First-principles data

At the r2SCAN+D3(BJ)-ATM level, Ga2NAs in R3m (+2.25% shear strain between [11-20] and [0001]) shows a density of states within about 0.2 eV of the Fermi level of 0.123 states/eV per atom.

According to GGA-PBEsol, CaLaSn6 in P4/mmm (+1% biaxial strain in the (110) plane) has a density of states within about 0.2 eV of the Fermi level of 0.480 states/eV per atom, an energy relative to the unstrained cell of 1.933 meV/atom and a mean in-plane stress, positive in tension of 1.114 GPa.

At the GGA-PBEsol level, K2PbZnAs2 in P-6m2 (on the lattice of K2HgZnAs2) (remark: doubtful) shows a density of states within about 0.2 eV of the Fermi level of 0.294 states/eV per atom.

At the r2SCAN meta-GGA level, TiTaNbN3 in Imm2 (+1% uniaxial strain along [010], other dimensions held) shows a density of states within about 0.2 eV of the Fermi level of 0.388 states/eV per atom, an energy relative to the unstrained cell of 2.092 meV/atom and a uniaxial stress, positive in tension of 6.566 GPa.

According to r2SCAN+rVV10, PbFe2SnO6 in Fm-3m has a density of states within about 0.2 eV of the Fermi level of 0.288 states/eV per atom, a spin polarisation near the Fermi level of 19.26 % and a largest spin moment on one atom of 3.336 μB.

According to DFT-LDA, VS2 in P63mc has a density of states within about 0.2 eV of the Fermi level of 0.726 states/eV per atom.

At the GGA-PBEsol level, CoPt in P-6m2 (on the lattice of CoCu) shows a density of states within about 0.2 eV of the Fermi level of 0.843 states/eV per atom, a mean Fermi velocity of 4.515 10⁵ m/s, a spin polarisation near the Fermi level of -61.03 % and a largest spin moment on one atom of 1.754 μB. As measured, unstrained CoPt (CuAuI type, P4/mmm) has an ordered moment of 1.6 μB (for Co, ordered).

At the WC level, FePdNiPt in P4/mmm (+2.4% biaxial strain in the (001) plane) shows a density of states within about 0.2 eV of the Fermi level of 0.910 states/eV per atom, a spin polarisation near the Fermi level of -53.82 % and a largest spin moment on one atom of 3.102 μB.

According to SCAN, Ga2Al2N3As in P3m1 has a density of states within about 0.2 eV of the Fermi level of 0.153 states/eV per atom.

According to r2SCAN+rVV10, CoRu in P3m1 has a density of states within about 0.2 eV of the Fermi level of 1.158 states/eV per atom, a spin polarisation near the Fermi level of -22.14 % and a largest spin moment on one atom of 1.952 μB.

According to GGA-PBEsol, bcc Cs (+3% biaxial strain in the (111) plane) has a density of states within about 0.2 eV of the Fermi level of 1.257 states/eV per atom, a mean Fermi velocity of 5.449 10⁵ m/s and a mean in-plane stress, positive in tension of 0.092 GPa.

According to GGA-PBEsol, Mn3Fe5 in Cmm2 (+2.25% shear strain between [100] and [001]) has a density of states within about 0.2 eV of the Fermi level of 1.200 states/eV per atom, a spin polarisation near the Fermi level of 44.96 %, a largest spin moment on one atom of 2.287 μB, an energy relative to the unstrained cell of 2.506 meV/atom and a shear stress of 3.320 GPa.

According to GGA-PBE, RuCoPdSi6 in I4mm has a density of states within about 0.2 eV of the Fermi level of 0.412 states/eV per atom.

According to DFT-LDA, Pd4GeV in P-6m2 has a density of states within about 0.2 eV of the Fermi level of 0.995 states/eV per atom, a spin polarisation near the Fermi level of 34.70 % and a largest spin moment on one atom of 1.195 μB.

According to PW91, WC-type MoP (+1.12% shear strain between [1-100] and [11-20]) has a density of states within about 0.2 eV of the Fermi level of 0.406 states/eV per atom and a mean Fermi velocity of 6.008 10⁵ m/s.

According to GGA-PBE, WVO4 in Cmmm (+1% biaxial strain in the (010) plane, other dimensions held) has a density of states within about 0.2 eV of the Fermi level of 0.439 states/eV per atom, a spin polarisation near the Fermi level of 67.29 %, a largest spin moment on one atom of 1.724 μB, an energy relative to the unstrained cell of 3.560 meV/atom and a mean in-plane stress, positive in tension of 5.588 GPa.

According to DFT-LDA, SrNbO3 in Pm-3m (at 20 GPa) has a density of states within about 0.2 eV of the Fermi level of 0.211 states/eV per atom.

According to DFT-LDA, Zr2S2SeTe in P3m1 has a density of states within about 0.2 eV of the Fermi level of 0.200 states/eV per atom.

According to GGA-PBEsol, LiPtGa2 in Fm-3m has a density of states within about 0.2 eV of the Fermi level of 0.224 states/eV per atom, a mean Fermi velocity of 10.81 10⁵ m/s, a shear modulus (Hill average) of 38.04 GPa, a Young's modulus (Hill average) of 103.2 GPa, an elastic constant C11 of 138.6 GPa and an elastic constant C12 of 110.0 GPa.

According to RPBE, LuNi5 in P6/mmm (+3.38% shear strain between [0001] and [11-20]) has a density of states within about 0.2 eV of the Fermi level of 0.996 states/eV per atom, a spin polarisation near the Fermi level of -39.90 % and a largest spin moment on one atom of 0.389 μB.

At the r2SCAN meta-GGA level, rock salt ScAs shows a density of states within about 0.2 eV of the Fermi level of 0.107 states/eV per atom, a shear modulus (Hill average) of 61.09 GPa, a Young's modulus (Hill average) of 150.1 GPa, an elastic constant C11 of 204.5 GPa, an elastic constant C12 of 36.01 GPa and an elastic constant C44 of 49.17 GPa.

At the r2SCAN meta-GGA level, TaNbO4 in Cmmm shows a density of states within about 0.2 eV of the Fermi level of 0.449 states/eV per atom.

According to GGA-PBE, MgSnO2 in R-3m (on the lattice of MgZnO2) has a density of states within about 0.2 eV of the Fermi level of 0.148 states/eV per atom.

At the GGA-PBE level, HfMoCo4 in F-43m shows a density of states within about 0.2 eV of the Fermi level of 1.616 states/eV per atom.

According to GGA-PBE, NiFe in C2/m (+1.6% uniaxial strain along [001], other dimensions held) has a density of states within about 0.2 eV of the Fermi level of 0.880 states/eV per atom, a mean Fermi velocity of 3.016 10⁵ m/s, a spin polarisation near the Fermi level of -63.50 %, a largest spin moment on one atom of 2.651 μB, an energy relative to the unstrained cell of 2.599 meV/atom and a uniaxial stress, positive in tension of 4.808 GPa. As measured, unstrained Fe0.5Ni0.5 (alloy, Fm-3m) has an ordered moment of 2.6 μB (for Fe, neutron diffraction and magnetometry).

According to r2SCAN meta-GGA, Pt4CoAl3 in P3m1 (on the lattice of Rh4CoAl3) has a density of states within about 0.2 eV of the Fermi level of 0.415 states/eV per atom, a spin polarisation near the Fermi level of -5.62 % and a largest spin moment on one atom of 1.480 μB.

According to r2SCAN+rVV10, NbPtSe2Te2 in P2/m has a density of states within about 0.2 eV of the Fermi level of 0.601 states/eV per atom.

At the GGA-PBEsol level, RuNiSi4 in R-3m shows a density of states within about 0.2 eV of the Fermi level of 0.353 states/eV per atom.

At the DFT-LDA level, PdBr2 in R-3m shows a density of states within about 0.2 eV of the Fermi level of 1.354 states/eV per atom and a mean Fermi velocity of 2.814 10⁵ m/s.

According to WC, a two-dimensional structure of ReSSe has a density of states within about 0.2 eV of the Fermi level of 0.761 states/eV per atom.

At the GGA-PBEsol level, TiVSiGe in Pmm2 shows a density of states within about 0.2 eV of the Fermi level of 0.666 states/eV per atom.

According to GGA-PBEsol, La2FeScO6 in P4/mmm has a density of states within about 0.2 eV of the Fermi level of 0.400 states/eV per atom and a spin polarisation near the Fermi level of -77.42 %.